First-principles data

a TiPtSi₂(010) slab (Pmc2₁) (4.7 Å thick film) was studied in r²SCAN, where its DOS near E_F (about ±0.2 eV) equals 0.630 states/eV per atom.
a Ca₂N(11-20) slab (R-3m) (8.9 Å thick film) was studied in PBEsol, where its DOS near E_F (about ±0.2 eV) equals 0.337 states/eV per atom.